First-principles data

Within DFT-r2SCAN, Al$_{2}$Fe [Cmcm, no. 63] is found to have a Fe local moment of 1.84 μB.
GaMn$_{3}$ [Fm$\bar{3}$m, no. 225] was studied in DFT-r2SCAN, where its Ga local moment equals -0.09 μB.
Within r²SCAN+U, AgNiTc2O8 [C2/m] is found to have a Ni local moment of 1.61 μB and a Tc local moment of -0.19 μB.
MnLaBaO$_{4}$ [I4mm, no. 107] was studied in r²SCAN+U, where its Mn local moment equals 3.43 μB.
Within DFT-r2SCAN, ZrCrAl [Imma] is found to have a Zr local moment of 0.51 μB.
Within DFT-r2SCAN, Y5Rh4Ir [P4/mmm] is found to have an Ir local moment of 0.21 μB.
MnVB$_{2}$ [Amm2, no. 38] was studied in DFT-r2SCAN, where its V local moment equals -0.24 μB and its Mn local moment equals 2.40 μB.
MnRb$_{3}$O$_{4}$ [C2, no. 5] was studied in r²SCAN+U, where its Mn local moment equals 1.56 μB.